First-principles data

- Bi₃SbO₂S₄ in #8: r2SCAN meta-GGA formation energy -0.70 eV/atom